crystal & functional & remark & log10 of the high-pressure-limit rate constant in s⁻¹ at 200 °C & log10 of the high-pressure-limit rate constant in s⁻¹ at 300 °C & log10 of the high-pressure-limit rate constant in s⁻¹ at 400 °C \\
\hline
the gas-phase reaction ZnH(nPr) → ZnH2 + propene & transition-state theory on r²SCAN-D4//PBE0-D3(BJ) & not checked against measurements & -4.7 & -1.5 & 0.7 \\
gas-phase reaction S(OtBu)2 → S(OH)(OtBu) + Me2C=CH2 & transition-state theory on ωB97M-V//PBE0-D3(BJ) & not checked against measurements & -10.1 & -5.8 & -2.8 \\
gas-phase reaction Zr(NMe2)3(OEt) → Zr(NMe2)3(OH) + C2H4 & transition-state theory on CCSD(T)//PBE0-D3(BJ) & not checked against measurements & -18.0 & -12.5 & -8.6 \\
gas-phase reaction GeCl3(O2CH) → GeHCl3 + CO2 & transition-state theory on ωB97M-V//PBE0-D3(BJ) & not checked against measurements & -10.1 & -6.0 & -3.2 \\
gas-phase reaction Ga(NEt2) → GaH + EtN=CHMe & transition-state theory on ωB97M-V//PBE0-D3(BJ) & not checked against measurements; the saddle lies below the separated products & -0.9 & 1.7 & 3.6 \\
the gas-phase reaction SiH3(NEt2) → SiH2 + HNEt2 & transition-state theory on CCSD(T)//PBE0-D3(BJ) & not checked against measurements & -17.3 & -11.9 & -8.1 \\
gas-phase reaction SiH3Et → SiH4 + C2H4 & transition-state theory on r²SCAN-D4//PBE0-D3(BJ) & not checked against measurements & -22.2 & -16.1 & -11.8 \\
gas-phase reaction SiCl3(OiPr) → SiCl3(OH) + propene & transition-state theory on ωB97M-V//PBE0-D3(BJ) & not checked against measurements & -10.7 & -6.4 & -3.3 \\
gas-phase reaction Pb(OEt)4 → Pb(OH)(OEt)3 + C2H4 & transition-state theory on ωB97M-V & not checked against measurements & -13.5 & -8.7 & -5.3 \\
the gas-phase reaction AsH2(iPr) → AsH3 + propene & transition-state theory on ωB97M-V//PBE0-D3(BJ) & not checked against measurements & -16.4 & -11.1 & -7.4 \\
gas-phase reaction Ta(NEt)Et3 → Ta(NEt)HEt2 + C2H4 & transition-state theory on ωB97M-V & not checked against measurements; the saddle lies below the separated products & -1.2 & 1.1 & 2.7 \\
the gas-phase reaction BMe2(NEtMe) → BMe2(NHMe) + C2H4 & transition-state theory on r²SCAN-D4//PBE0-D3(BJ) & not checked against measurements & -23.3 & -16.9 & -12.3 \\
gas-phase reaction GaMe2(NHiPr) → GaMe2(NH2) + propene & transition-state theory on PBE0-D3(BJ) & not checked against measurements & -18.4 & -12.8 & -8.9 \\
gas-phase reaction Si(NMe2)3(StBu) → Si(NMe2)3(SH) + Me2C=CH2 & transition-state theory on ωB97M-V//PBE0-D3(BJ) & not checked against measurements & -10.6 & -6.3 & -3.3 \\
gas-phase reaction Hf(NHMe)4 → HfH(NHMe)3 + HN=CH2 & transition-state theory on PBE0-D3(BJ) & not checked against measurements; the saddle lies below the separated products & -7.6 & -4.1 & -1.6 \\
the gas-phase reaction GeCl3(NMe2) → GeHCl3 + MeN=CH2 & transition-state theory on PBE0-D3(BJ) & not checked against measurements & -19.8 & -14.0 & -9.9 \\
the gas-phase reaction BH2(OtBu) → BH2(OH) + Me2C=CH2 & transition-state theory on ωB97M-V//PBE0-D3(BJ) & not checked against measurements & -11.5 & -7.0 & -3.8 \\
gas-phase reaction Si(OMe)3(OiPr) → SiH(OMe)3 + Me2CO & transition-state theory on ωB97M(2)//PBE0-D3(BJ) & not checked against measurements & -20.0 & -14.2 & -10.1 \\
gas-phase reaction SnH3(iBu) → SnH4 + Me2C=CH2 & transition-state theory on PBE0-D3(BJ) & not checked against measurements & -20.7 & -14.8 & -10.6 \\
gas-phase reaction ZnH(iBu) → ZnH2 + Me2C=CH2 & transition-state theory on PBE0-D3(BJ) & not checked against measurements & -5.5 & -2.2 & 0.2 \\
the gas-phase reaction Zr(MeCp)(NMe2)3 → Zr(MeCp)H(NMe2)2 + MeN=CH2 & transition-state theory on PBE0-D3(BJ) & not checked against measurements & -9.3 & -5.5 & -2.8 \\
gas-phase reaction MoO(OtBu)4 → MoO(OH)(OtBu)3 + Me2C=CH2 & transition-state theory on PBE0-D3(BJ) & not checked against measurements & -5.9 & -2.5 & 0.0 \\
the gas-phase reaction BiH2(NiPr2) → BiH + HNiPr2 & transition-state theory on r²SCAN-D4//PBE0-D3(BJ) & not checked against measurements; the products need a change of spin & -0.1 & 2.3 & 3.9 \\
gas-phase reaction Sc(nPr)3 → ScH(nPr)2 + propene & transition-state theory on ωB97M-V//PBE0-D3(BJ) & not checked against measurements; the saddle lies below the separated products & 5.1 & 6.6 & 7.6 \\